Simulation summary

Calculations on antisite mixing between the sublattices of RuAl (ruthenium aluminide) (space group Pm-3m) (degree of long-range order 0.91 on a scale from 0 (random) to 1 (ordered), ferromagnetic initial guess) with LDA on PBEsol geometries yield an average magnitude of the atomic magnetic moments of 0.02 Bohr magnetons and a max. abs. site magnetic moment of 1.16 Bohr magnetons.